At the embedded-cluster CASCI(3,5) on r2SCAN orbitals level, Rb2SiF6:Mn4+ (P = 3 GPa) shows a ²E energy of 1.824 eV, a Stokes shift of the ⁴T_2 band of 0.384 eV and a photon energy of the emitted light of 1.824 eV.

At the embedded-cluster CASCI(3,5) on r2SCAN orbitals level, the chromium(III) impurity in K2NaGaF6 at a pressure of 1 gigapascals shows a ²E energy of 1.964 eV, a ⁴T_2 absorption energy of 1.827 eV and a photon energy of the emitted light of 1.503 eV.